According to r2SCAN+rVV10, cesium zirconate (Cs2ZrO3) (Cmcm) has a Wad on Au(111) (r²SCAN+rVV10) of 0.38 J/m^2, an Au(111) interface energy σ_int from r2SCAN+rVV10 of 1.27 J/m^2 and a wetting ratio with the gold (111) surface calculated using r2SCAN with the rVV10 van der Waals correction of 0.16.

According to r2SCAN+rVV10, zircon-type calcium chromate (partner: Au(111), face: (1 0 1)) has a Wad on Au(111) (r²SCAN+rVV10) of 0.54 J/m^2, a wetting ratio with the gold (111) surface calculated using r2SCAN with the rVV10 van der Waals correction of 0.23 and an Au(111) interface energy σ_int from r2SCAN+rVV10 of 1.41 J/m^2.

At the r2SCAN+rVV10 level, phoenicochroite (basic lead chromate) shows a Wad on Au(111) (r²SCAN+rVV10) of 0.51 J/m^2, an Au(111) interface energy σ_int from r2SCAN+rVV10 of 1.13 J/m^2 and a wetting ratio with the gold (111) surface calculated using r2SCAN with the rVV10 van der Waals correction of 0.22.